First-principles data

formula, symmetry, experiment, functional, heat of formation [eV/atom]
orthorhombic MnCoAl₅ intermetallic, Cmcm, -, DFT-r2SCAN, -0.3
orthorhombic zirconium lead carbide Zr₃PbC, Pnma, -, DFT-r2SCAN, -0.5
triclinic nickel gallium aluminum oxide NiGa₁₄AlO₂₄, P1, -, DFT-r2SCAN, -2.1
trigonal SiSe₂ (silicon(IV) selenide), P-3m1, "SiSe2 (phase not stated): formation enthalpy -177.6 kJ/mol (single crystal, 298.15 K, fluorine combustion calorimetry)", rev-vdW-DF2, -0.3
Ti2SnO5, P21/m, -, DFT-r2SCAN, -2.7
columbite-type magnesium metavanadate, -, MgV2O6 (C2/m): formation enthalpy -2202 kJ/mol (298 K), DFT-r2SCAN, -2.7
hexagonal calcium magnesium hydride Ca₄Mg₃H₁₄, P-62m, -, DFT-r2SCAN, -0.5
La5Cu6, Cmmm, -, DFT-r2SCAN, -0.2
monoclinic KGd(CO₃)₂, C2/c, -, DFT-r2SCAN, -2.3
Ni16ScTi7O32, P-43m, -, DFT-HSE06, -2.2
trigonal SrAlGeH, P3m1, -, r2SCAN+rVV10, -0.6
tetragonal magnesium chromium palladium antimonide Mg₈CrPd₄₀Sb₇, I4/mmm, -, DFT-r2SCAN, -0.5